Simulation summary

## ZrCu3 (0001) surface in P6_3/mmc, no. 194, 6.3 Å thick
HISS results
remark: doubtful: it includes the strain energy of another functional's geometry
surface energy: 1.82 J/m^2

## BaMg (101) surface in P4/mmm, no. 123, 12.1 Å thick
rev-vdW-DF2 results
remark: doubtful: it includes the strain energy of another functional's geometry
surface energy: 0.51 J/m^2

## Rh2CoAl3 (110) surface in P4/mmm, no. 123, 8.3 Å thick
DFT-PBEsol results
surface energy: 2.19 J/m^2

## Zn2In3 (100) surface in P4/mbm, no. 127, 10.8 Å thick
DFT-r2SCAN results
surface energy: 0.53 J/m^2

## NaIBr3 in P-1, (001) surface, 16.1 Å film
TM results
remark: doubtful: it includes the strain energy of another functional's geometry
surface energy: 0.09 J/m^2

## ScZr2In3 (100) surface in Cmmm, no. 65, 4.4 Å thick
HSE12+SOC results
remark: doubtful: it includes the strain energy of another functional's geometry
surface energy: 1.29 J/m^2

## TlNiO3 (001) surface in Pnma, no. 62, 10.4 Å thick
DFT-r2SCAN results
surface energy: 1.14 J/m^2

## NbPd8 (100) surface in I4/mmm, no. 139, 4.1 Å thick
DFT-PBEsol results
surface energy: 2.14 J/m^2

## HfFeP (100) surface in Pnma, no. 62, 15.5 Å thick
r²SCAN+SOC results
remark: doubtful: it includes the strain energy of another functional's geometry
surface energy: 2.52 J/m^2

## RbLiPdF6 (11-20) surface in P312, no. 149, 10.5 Å thick
DFT (LDA) results
remark: doubtful: it includes the strain energy of another functional's geometry
surface energy: 0.98 J/m^2

## Ca3STe2 (10-10) surface in P6_3/mmc, no. 194, 7.3 Å thick
DFT-r2SCAN results
remark: doubtful: the cells may differ in a second way, such as a distortion that only some of them made, so their differences needn't come from the stated change
surface energy: 0.83 J/m^2

## CsPSSe2 (110) surface in Immm, no. 71, 22.7 Å thick
DFT (LDA) results
remark: doubtful: it includes the strain energy of another functional's geometry
surface energy: 0.12 J/m^2

## ScZnIn2 (001) surface in Cmcm, no. 63, 5.0 Å thick
DFT-r2SCAN results
surface energy: 0.74 J/m^2

## Si2CGe (100) surface in Fmm2, no. 42, 3.5 Å thick
DFT-r2SCAN results
surface energy: 1.16 J/m^2

## K2CuVSe4 (100) surface in Fddd, no. 70, 6.9 Å thick
PET-OMat-S (machine-learned potential) results
surface energy: 0.71 J/m^2

## RuPtNi3Al5 in P4mm, (110) surface, 6.3 Å film
PET-OMat-S (machine-learned potential) results
surface energy: 1.52 J/m^2